First-principles data

Task: estimate the r2SCAN ΔSCF on r2SCAN+rVV10 geometries result for an N atom (in C2H6N; bonded to 2 C, and to Si of the surface) of reacted SiH(NMe2)3 (split into C4H13N2Si (on Si) and C2H6N (on Si)) on bare Si(100) slab with p(2×2) dimer buckling (surface coverage 0.85 nm⁻²) (remark: not checked against measurements; other products may be lower).
Answer: N 1s core-level shift relative to N bonded to 2 C and Si in gas-phase SiH(NMe2)3 -0.38 eV, ΔBE_initial(N 1s) vs. N bonded to 2 C and Si in SiH(NMe2)3(g) 1.58 eV and final-state (screening) part of the N 1s shift (relative to N bonded to 2 C and Si in gaseous SiH(NMe2)3) -1.96 eV